{"formula": "Cs4Sn2Br3Cl9", "sg": "P4mm", "xc": "r²SCAN", "modulus of rigidity [GPa]": 6, "Young's modulus (Y) [GPa]": 16}
{"formula": "hafnium vanadium oxide (Hf3V4O16)", "sg": "P-1", "xc": "r²SCAN+U", "modulus of rigidity [GPa]": 58, "Young's modulus (Y) [GPa]": 154}
{"formula": "MoO(SO4)", "sg": "P2_1/m", "xc": "r²SCAN+U", "modulus of rigidity [GPa]": 42, "Young's modulus (Y) [GPa]": 105}
{"formula": "magnesium zirconium nitride (MgZr3N4)", "sg": "Pm-3m", "xc": "r²SCAN", "modulus of rigidity [GPa]": 176, "Young's modulus (Y) [GPa]": 426}
{"formula": "TlMgBO3", "sg": "P2_13", "xc": "r²SCAN", "modulus of rigidity [GPa]": 22, "Young's modulus (Y) [GPa]": 59}
{"formula": "yttrium aluminum germanide (YAlGe)", "sg": "Cmcm", "xc": "r²SCAN", "modulus of rigidity [GPa]": 62, "Young's modulus (Y) [GPa]": 150}
{"formula": "Cd3In", "sg": "R-3m", "xc": "r²SCAN+rVV10", "modulus of rigidity [GPa]": 9, "Young's modulus (Y) [GPa]": 25}
{"formula": "CuAu-ordered In0.5Ga0.5P", "sg": "P-4m2", "xc": "r²SCAN+rVV10", "modulus of rigidity [GPa]": 43, "Young's modulus (Y) [GPa]": 110}
{"formula": "BeB11C3", "sg": "Cm", "xc": "r²SCAN", "modulus of rigidity [GPa]": 231, "Young's modulus (Y) [GPa]": 528}
{"formula": "stannite CZGSe", "sg": "I-42m", "xc": "r²SCAN", "modulus of rigidity [GPa]": 30, "Young's modulus (Y) [GPa]": 79}
{"formula": "lithium gallium arsenide (LiGaAs)", "sg": "P-3m1", "xc": "r²SCAN", "modulus of rigidity [GPa]": 38, "Young's modulus (Y) [GPa]": 92}
{"formula": "strontium chromium oxide (SrCrO2)", "sg": "P4/mmm", "xc": "r²SCAN+U", "modulus of rigidity [GPa]": 83, "Young's modulus (Y) [GPa]": 202}
{"formula": "dysprosium aluminum boride (DyAlB4)", "sg": "Pbam", "xc": "r²SCAN", "modulus of rigidity [GPa]": 163, "Young's modulus (Y) [GPa]": 378}
{"formula": "Li2Ge4S9", "sg": "Imm2", "xc": "r²SCAN+D4", "modulus of rigidity [GPa]": 12, "Young's modulus (Y) [GPa]": 32}
{"formula": "calcium metavanadate (CaV2O6)", "sg": "P312", "xc": "r²SCAN+U", "modulus of rigidity [GPa]": 14, "Young's modulus (Y) [GPa]": 37.5}
{"formula": "wurtzite beryllium sulphide", "xc": "r²SCAN+rVV10", "modulus of rigidity [GPa]": 69, "Young's modulus (Y) [GPa]": 168}
{"formula": "copper zinc bromide (Cu2ZnBr4)", "sg": "I-42m", "xc": "r²SCAN+rVV10", "modulus of rigidity [GPa]": 11, "Young's modulus (Y) [GPa]": 30}
{"formula": "CaBe2Ge2", "sg": "P4/nmm", "xc": "r²SCAN", "modulus of rigidity [GPa]": 57, "Young's modulus (Y) [GPa]": 139}
{"formula": "Fe2CoIr intermetallic", "sg": "P4/mmm", "xc": "r²SCAN", "modulus of rigidity [GPa]": 103, "Young's modulus (Y) [GPa]": 268}
{"formula": "magnesium iridium oxide (MgIr3O8)", "sg": "Cmmm", "xc": "r²SCAN", "modulus of rigidity [GPa]": 100, "Young's modulus (Y) [GPa]": 264}
{"formula": "Po3Se4", "sg": "C2/c", "xc": "r²SCAN+rVV10", "modulus of rigidity [GPa]": 14, "Young's modulus (Y) [GPa]": 36}
{"formula": "HfNbO3N", "sg": "P2_1", "xc": "r²SCAN", "modulus of rigidity [GPa]": 110, "Young's modulus (Y) [GPa]": 282}
{"formula": "Cu5MgGe2O8", "sg": "C2/m", "xc": "r²SCAN", "modulus of rigidity [GPa]": 55, "Young's modulus (Y) [GPa]": 147}
{"formula": "PbTi2GeW2O12", "sg": "Pc", "xc": "r²SCAN", "modulus of rigidity [GPa]": 64, "Young's modulus (Y) [GPa]": 163}
{"formula": "VRuIr6", "sg": "P4332", "xc": "r²SCAN", "modulus of rigidity [GPa]": 209, "Young's modulus (Y) [GPa]": 524}
{"formula": "Ca2O", "sg": "P42/mnm", "xc": "r²SCAN", "modulus of rigidity [GPa]": 26, "Young's modulus (Y) [GPa]": 67}
{"formula": "LaZrN2", "sg": "Fd-3m", "xc": "r²SCAN", "modulus of rigidity [GPa]": 117, "Young's modulus (Y) [GPa]": 292}
{"formula": "Cu3Ta7O19", "sg": "P63/mcm", "xc": "r²SCAN+U", "modulus of rigidity [GPa]": 81, "Young's modulus (Y) [GPa]": 213}
{"formula": "Y4Mg3In14Sn3N24", "sg": "P3", "xc": "r²SCAN", "modulus of rigidity [GPa]": 58, "Young's modulus (Y) [GPa]": 152}
{"formula": "Sr4Bi3Br", "sg": "Pm-3m", "xc": "r²SCAN+rVV10", "modulus of rigidity [GPa]": 9, "Young's modulus (Y) [GPa]": 24}
{"formula": "scandium copper germanide (ScCuGe)", "sg": "F-43m", "xc": "r²SCAN", "modulus of rigidity [GPa]": 64, "Young's modulus (Y) [GPa]": 161}
{"formula": "vanadium tungsten boride (VW2B3)", "sg": "Cmcm", "xc": "r²SCAN+D4", "modulus of rigidity [GPa]": 228, "Young's modulus (Y) [GPa]": 561}